DFT results

According to optB86b-vdW, the (11-20) surface of NbCu2 (P6/mmm) (8.5 Å film) has a vacuum work function of 4.96 eV.
According to HSE, the (100) surface of Ti3TaW4 (Cmm2, No. 35) (film thickness 4.7 Å) has a vacuum work function of 3.61 eV.